Hg₂Zn₃S₅ in #8, neutral vacant S site (site 2 of 5), 30-atom cell, from the pure elements / MACE-MPA-0 (machine-learned potential) / formation energy E_f: 3.67 eV
InGaSeTe in P3m1 / PBE+D3(BJ) (remark: doubtful: the gap is so narrow that the bands may be crossed or inverted) / calculated minimum direct band gap: 0.134 eV